Calculated properties

Task: estimate the rev-vdW-DF2 result for freestanding 2H-WSe₂ (monolayer, 2% biaxial tensile strain) with one adsorbed W atom.
Answer: favoured charge state q for E_F in the middle of the gap 0.00 e